DFT results

At the phonons alone in r2SCAN, at 300 K level, zeta-V4C3 (spin-orbit: if heavy) shows a ρph(300 K) of 33.32 μΩ cm and a r2SCAN electron mean free path at 300 K, including any spin-orbit correction of 5.0 nm. According to HSE06, B17O21N3 [#5] has a net spin moment of 0.00 Bohr magnetons per atom. At the r2SCAN level, the (110) AlLa3Po6 surface [#36] shows a surface energy σ of 0.34 J m-2. At the r2SCAN level, V3CdHgAgSr2O12 [#73] shows a net spin moment of 0.00 Bohr magnetons per atom. According to r2SCAN, V2SiO5 [#70] (remark: the crystal is unstable) has an energy liberated by reaction with solid H2O of 0.20 eV per molecule. According to r2SCAN, RuHfTe [#216] has a density of 11.02 g/cc, an energy relative to competing phases of 65 meV per atom and a cohesion energy of 5.70 eV per atom. According to r2SCAN+rVV10, AlBP2 [#122] has a net spin moment of 0.00 Bohr magnetons per atom. At the r2SCAN, of the electrons alone, at long wavelengths level, TaHf5Ba6O17N [#47] shows a birefringence Δn of 0.136 and a refractive index of 2.179.